Task: estimate the r²SCAN+rVV10 result for the ligand transfer F* + Hacac → acac* + HF, which hands acac to a top Al atom (originally bonded to 5 F) on fivefold-coordinated site on the α-AlF3 (01-12) surface (1.92 nm^2 surface supercell).
Answer: length of the new O-Al bond in the product 1.78 Å

Task: estimate the r²SCAN+rVV10 result for a short-circuited TaC(111)/Al0.75Y0.25N(0001)/TaC(111) capacitor with a wurtzite film and C-terminated electrodes (8-cation-layer film, minority cations ordered in zigzag chains, rocksalt TaC electrodes strained to the film lattice, monodomain with sharp interfaces, at the contact where P points toward the electrode) (remark: not checked against measurements; the electrode is strained by up to 6.2%).
Answer: areal density of contacts from the film's Al to the electrode's C 8.1 per nm², shortest length of contacts from the film's Al to the electrode's C 2.04 Å, mean length of contacts from the film's Al to the electrode's C 2.05 Å, areal density of contacts from the film's Y to the electrode's C 2.7 per nm², shortest length of contacts from the film's Y to the electrode's C 2.32 Å and mean length of contacts from the film's Y to the electrode's C 2.32 Å

Task: estimate the harmonic transition-state theory on r²SCAN+rVV10//rev-vdW-DF2 result for the formation of 2 N* from surface-bound N2 on the (10-15) facet of Ru with NH already adsorbed at an areal density of 8.9 nm⁻² (cell cross-section 1.35 nm^2) (remark: the same calculation in rev-vdW-DF2 missed its lab check on clean surfaces' barriers; the layer rearranges into a higher form than its reference, and a lower one may exist; the barrier may be too high, as the path starts above the reactants' lowest state).
Answer: log10 of the backward rate constant in s⁻¹ (300 °C, per site at unit coverages) 2.6

Task: estimate the RPBE//r²SCAN+rVV10 result for the etch step (*Si)(*SiH)2Si(CH3) + HF(g) → (*Si)(*SiH)SiF(CH3) + *SiH2 (HF breaking the Si-Si chain bond) on Si(110) with a monolayer of H (one on each outermost Si atom) (supercell cross-section 1.25 nm²) (remark: not checked against measurements).
Answer: adsorption energy before reaction (negative if bound) -0.02 eV, reaction energy (from the separated reactants to the product) 0.80 eV and reaction energy (from the separated reactants to the product, at the best site found) 0.72 eV

Task: estimate the r²SCAN+rVV10 result for the band of the Hf-Cl stretch of Cl bonded to Hf (2 modes per cell) at the reacting site after the step O-H* + HfCl4 → O-HfCl3* + HCl on alpha-cristobalite SiO2(101) with mixed OSiMe3/OH termination (2.4 and 2.4 groups/nm², respectively) (supercell cross-section 1.6 nm²) (remark: one of several forms of this termination; the product may have lower forms).
Answer: mean length of the stretching bonds 2.322 Å and Cartesian force constant between the bond's two atoms (along the bond) 14.5 eV/Å²

Task: estimate the TASK result for an N vacancy near the interface of SiO2 on Si3N4 (model 2) (at a depth of 4.9 Å in amorphous Si3N4 from interface 2, 3-fold coordinated by Si) (remark: one site in one model; the carrier is trapped on other atoms nearby; its rebonding leaves an atom further out short of a bond; the same calculation in HSE06 missed its lab check).
Answer: effective correlation energy U (charge +2) -0.74 eV

Task: estimate the HISS result for Si on Al's site near the interface of amorphous Al2O3 on amorphous InGaZn4O7 (5.2 Å into the amorphous Al2O3 from interface 1, at a site bonded to 4 O, Fermi level at the VBM of amorphous InGaZn4O7, against Si and fcc Al) (remark: one site in one model; a hybrid's energy for a metal is a doubtful reference; not checked against measurements).
Answer: formation energy (charge +1) -1.89 eV

Task: estimate the PBEsol on HSE06 geometries result for F on O's site next to Zr on Hf's site in HfO2 (Pca21) (charge 0, spin 1/2, on the O site with 3 Hf at a mean 2.10 Å, about C1 symmetry, nucleus: Hf with 7 O at 2.05 to 2.20 Å, 3.35 Å from the atom with the most spin) (remark: the electron may be partly the host's own).
Answer: net spin on the atom (in its Voronoi cell) 0.053 electrons